Simulation summary

| Compound | Symmetry | System | Theory | Result |
|---|---|---|---|---|
| Cs2Cd3TeS3 | Pna21 | Na substitutional on Cd (Na_Cd) | the study of a defect (r2SCAN+rVV10, against HSE06's band edges, with one trapped carrier's self-interaction removed) | defect formation energy for a midgap Fermi level, minimized over the allowed atomic chemical potentials 0.09 eV |
| hafnium germanate (HfGeO4) | I41/a | Cu in an interstitial position (Cu_i) | the study of a defect (r2SCAN, against HSE06's band edges) | defect formation energy for a midgap Fermi level, minimized over the allowed atomic chemical potentials 4.04 eV; formation energy of the interstitial with the Fermi level at midgap, referenced to the pure element 4.04 eV |
| BeAl2O4 | Pnma | interstitial F | the study of a defect (r2SCAN, against HSE06's band edges) | defect formation energy for a midgap Fermi level, minimized over the allowed atomic chemical potentials 4.30 eV; formation energy of interstitial F at mid-gap, referenced to elemental F 1.37 eV |
| AgCu2TaSe4 | P-42m | H in an interstitial position (H_i) | the study of a defect (r2SCAN, against HSE06's band edges) | defect formation energy for a midgap Fermi level, minimized over the allowed atomic chemical potentials 2.23 eV |